{"compound": "In3SbS4", "space_group": "Pnma", "method": "r2SCAN+rVV10", "formation energy per atom [eV/atom]": -0.6}
{"compound": "Ti2Mn3Al", "space_group": "P63/mmc", "system": "(11-21) surface", "method": "DFT-r2SCAN", "surface formation energy [J m-2]": 2.1}
{"compound": "ErH2(BH4)", "space_group": "Ibam", "method": "r2SCAN+rVV10", "remark": "4f moments left out", "magnetic moment [Bohr magnetons per atom]": 0.0}
{"compound": "SrCoO2", "space_group": "No. 43", "method": "r2SCAN+U", "cell volume per atom [A^3/atom]": 14}
{"compound": "Li2AgF6", "space_group": "No. 136", "method": "PBE0", "cell volume per atom [A^3/atom]": 12}
{"compound": "alpha-quartz SiO2", "space_group": "P3121", "method": "DFT-HSE06", "computed band gap Eg [eV]": 7.8, "experimental value": "band gap 9.0 eV (quartz, approximate)"}
{"compound": "TiAsO3", "space_group": "No. 5", "method": "r2SCAN+U+rVV10", "formation energy per atom [eV/atom]": -2.4}
{"compound": "AgTiVO5", "space_group": "C2/m", "method": "DFT-r2SCAN", "magnetic moment [Bohr magnetons per atom]": 0.0}
{"compound": "ZrGe2N4", "space_group": "P21/m", "method": "DFT-r2SCAN", "formation energy per atom [eV/atom]": -0.6}
{"compound": "CuGaGeP3", "space_group": "No. 1", "method": "r2SCAN+rVV10", "computed direct band gap [eV]": 0.60}
{"compound": "Nb2CN", "space_group": "No. 194", "method": "DFT-PBEsol", "cell volume per atom [A^3/atom]": 11}
{"compound": "CsFeMoO5", "space_group": "No. 19", "method": "DFT-HSE06", "computed direct band gap [eV]": 4.17}
{"compound": "Cr4SeS5", "space_group": "No. 45", "method": "r2SCAN+rVV10", "highest magnetic moment on any atom [μ_B]": 2.82, "net magnetization [T]": 0.78, "energy of the lowest non-ferromagnetic order relative to the ferromagnetic state [meV per magnetic atom]": 26}
{"compound": "β-Ta3Ge", "method": "DFT-r2SCAN", "cell volume per atom [A^3/atom]": 17}
{"compound": "Cu2HfO4", "space_group": "I41/a", "method": "r2SCAN+rVV10", "cell volume per atom [A^3/atom]": 10}
{"compound": "pyrochlore Hg2Ru2O7", "method": "HSE06+D3", "highest magnetic moment on any atom [μ_B]": 1.47, "net magnetization [T]": 0.00, "energy of the lowest non-ferromagnetic order relative to the ferromagnetic state [meV per magnetic atom]": -63}
{"compound": "Ti3MoN5", "space_group": "No. 12", "method": "DFT-r2SCAN", "formation energy per atom [eV/atom]": -1.5}
{"compound": "Na2HgO2", "space_group": "No. 139", "method": "DFT-r2SCAN", "formation energy per atom [eV/atom]": -1.2}
{"compound": "Cd3SnP2S2", "space_group": "No. 123", "method": "r2SCAN+rVV10", "theoretical density [g/cc]": 5.91, "decomposition energy ΔEd (compound minus competing phases) [meV per atom]": 213, "cohesive energy Ec [eV/atom]": 2.85, "total density of states (TDOS) at EF [per eV per atom]": 0.31}
{"compound": "Nd5Co7BH9", "space_group": "No. 129", "method": "DFT-r2SCAN", "formation energy per atom [eV/atom]": -0.5}
{"compound": "Tm2GeTe4", "space_group": "No. 3", "method": "r2SCAN+rVV10", "cell volume per atom [A^3/atom]": 31}
{"compound": "TiV2O6", "space_group": "Fdd2", "method": "r2SCAN+U", "compression modulus [GPa]": 174}
{"compound": "Co8Sn", "space_group": "No. 139", "method": "DFT-r2SCAN", "magnetic moment [Bohr magnetons per atom]": 1.6}
{"compound": "Na2IrO4", "space_group": "No. 61", "method": "DFT-HSE06", "computed band gap Eg [eV]": 0.0}